Computed values

Within DFT (r2SCAN), LuZrGe4 in Amm2 is found to have an intensity reflection coefficient at 450 nm of 52 %, an intensity reflection coefficient at 550 nm of 54 %, an intensity reflection coefficient at 633 nm of 58 % and an intensity reflection coefficient at 650 nm of 59 %.
Within DFT (r2SCAN), LuNiGe3 in Cmmm is found to have an intensity reflection coefficient at 450 nm of 52 %, an intensity reflection coefficient at 550 nm of 54 %, an intensity reflection coefficient at 633 nm of 57 % and an intensity reflection coefficient at 650 nm of 57 %.
Nb$_{2}$MoB$_{6}$ in No. 191 was studied in DFT (r2SCAN), where its intensity reflection coefficient at 450 nm equals 68 %, its intensity reflection coefficient at 550 nm equals 70 %, its intensity reflection coefficient at 633 nm equals 69 % and its intensity reflection coefficient at 650 nm equals 69 %.
RhZnAl$_{2}$ in No. 119 was studied in DFT (r2SCAN), where its intensity reflection coefficient at 450 nm equals 44 %, its intensity reflection coefficient at 550 nm equals 44 %, its intensity reflection coefficient at 633 nm equals 48 % and its intensity reflection coefficient at 650 nm equals 48 %.
Ag2SnSb in C2/m was studied in DFT (r2SCAN), where its intensity reflection coefficient at 450 nm equals 64 %, its intensity reflection coefficient at 550 nm equals 66 %, its intensity reflection coefficient at 633 nm equals 67 % and its intensity reflection coefficient at 650 nm equals 67 %.
Within DFT (r2SCAN), Cu$_{3}$Au$_{4}$Al$_{2}$ in No. 12 is found to have an intensity reflection coefficient at 450 nm of 53 %, an intensity reflection coefficient at 550 nm of 64 %, an intensity reflection coefficient at 633 nm of 72 % and an intensity reflection coefficient at 650 nm of 75 %.
Mg$_{5}$PdAg$_{6}$ in No. 71 was studied in DFT (r2SCAN), where its intensity reflection coefficient at 450 nm equals 72 %, its intensity reflection coefficient at 550 nm equals 64 %, its intensity reflection coefficient at 633 nm equals 79 % and its intensity reflection coefficient at 650 nm equals 82 %.
Within DFT (r2SCAN), Sc$_{3}$NiRu$_{2}$ in No. 65 is found to have an intensity reflection coefficient at 450 nm of 38 %, an intensity reflection coefficient at 550 nm of 43 %, an intensity reflection coefficient at 633 nm of 43 % and an intensity reflection coefficient at 650 nm of 44 %.